Calculated properties

monoclinic GaTe [C2/m]
functional: r2SCAN+rVV10
average net Bader charge per Ga atom: 0.49 e
average net Bader charge per Te atom: -0.49 e

CrBa3N4 [Pnma]
functional: r2SCAN shifted to the HSE06 gap
calculated onset energy in excess of the band gap E_g: 0.18 eV
energy at which direct absorption first reaches 10 per micrometre: 3.13 eV
direct absorption coefficient at 589 nm: 0.00 per μm
ideal solar cell efficiency for a 0.5 μm thick absorber with direct absorption only: 6.3 %

ThBaNa2Te4 [P2/m]
functional: r2SCAN+rVV10
electron effective mass m*: 0.70 m0

LaIr2GeAs [P4/nmm]
functional: r2SCAN meta-GGA
electric field gradient V_zz at La: 1.09 ×10²¹ V/m²
η_Q(La): 0.00
La quadrupolar coupling constant C_Q (absolute value): 5.43 MHz
maximum lanthanum nuclear quadrupole resonance (NQR) frequency: 1.16 MHz
electric field gradient V_zz at Ge: -4.14 ×10²¹ V/m²
η_Q(Ge): 0.00

C15H10ClFO2S [P-1]
functional: r2SCAN+rVV10
minimum C–H interatomic distance: 1.08 Å
minimum C–F interatomic distance: 1.36 Å
minimum C–O interatomic distance: 1.37 Å
distance between nearest carbon atoms: 1.38 Å
minimum O–S interatomic distance: 1.50 Å
minimum C–Cl interatomic distance: 1.73 Å

IrCo3Y2P4 [P-4m2]
functional: r2SCAN meta-GGA
incompressibility: 172 GPa

SnMn4Sb3 [P-6m2]
functional: r2SCAN meta-GGA
magnetisation μ_0M: 0.98 T
electron spin polarisation at ε_F: 12 %

MgIn3 [P4/mmm]
functional: r2SCAN meta-GGA
width of the hyperbolic region: 0.00 eV
mean interband ε″ (800–2500 nm): 77

AuPd3Ca6 [P2_1/m]
functional: r2SCAN meta-GGA
electronic DOS at the Fermi energy: 0.53 per eV per atom

Rh2HfSi2 [I4/mmm]
functional: r2SCAN meta-GGA
ΔE_f: -0.97 eV/atom

NbAuK2Se4 [Fddd]
functional: r2SCAN+rVV10
average net Bader charge per K atom: 0.83 e
average net Bader charge per Au atom: -0.13 e
average net Bader charge per Nb atom: 1.63 e
average net Bader charge per Se atom: -0.79 e

Cr2CeRbO8 [C2/m]
functional: r2SCAN+U
magnetization M: 0.08 μB/atom

C22H27CoO6Ti [P1]
functional: r2SCAN+rVV10
cell volume per atom: 9.4 Å³ per atom

Y2CuGa3 [Pmm2]
functional: r2SCAN meta-GGA
ρλ along the worst axis: 21.8 ×10⁻¹⁶ Ω m²

Ba3WO6 (tribarium tungstate) [P-1]
functional: r2SCAN meta-GGA
calculated smallest same-k valence-to-conduction gap with SOC: 3.33 eV

GaMg3Ba2Ge4 [P-4m2]
functional: r2SCAN meta-GGA
mean interband ε″ (800–2500 nm): 11

CaFe2F10 [Pc]
functional: HSE06 hybrid DFT
calculated bandgap energy: 2.91 eV

Pd4La3Ge2Si2 [Immm]
functional: r2SCAN meta-GGA
wavelength of the dip in reflectivity: 530 nm
R at the reflectance dip: 36 %

CeCa2Cl8 [C2/m]
functional: r2SCAN+rVV10
effective hole mass parallel to a: 2.7 m0
hole mass along the b-axis: 3.4 m0
hole effective mass perpendicular to the ab plane: 20 m0

CrAgNa2Cl6 [P2_1/c]
functional: r2SCAN+U
calculated bandgap energy: 1.98 eV

Tl2MnGaO6 [P1]
functional: HSE06 hybrid DFT
calculated minimum direct band gap: 1.25 eV
calculated fundamental gap including spin–orbit effects: 1.25 eV

BaZn2As2O8 [R-3]
functional: r2SCAN shifted to the HSE06 gap
real part of the refractive index at 589 nm with the electric field perpendicular to c: 1.83
index of refraction for c-polarized light (589 nm): 1.82

Pt6RuFe [C2/m]
functional: r2SCAN meta-GGA
Fe 3d partial density of states at the Fermi level per eV per Fe atom: 0.43
Ru 4d partial density of states at the Fermi level per eV per Ru atom: 1.06
Pt 5d partial density of states at the Fermi level per eV per Pt atom: 0.74

CuAsO4 [C2/c]
functional: r2SCAN shifted to the HSE06 gap
zero-frequency electronic refractive index: 2.11
electronic dielectric constant: 4.43
n(589 nm): 2.28
optical birefringence (λ → ∞): 0.271
birefringence at 589 nm: 0.305
energy at which direct absorption first reaches 1 per micrometre: 2.93 eV